DFT results

| Crystal | Space group | Method | V/N [Å³ per atom] |
|---|---|---|---|
| Sr2In | I4/mmm | GGA-PBEsol | 39 |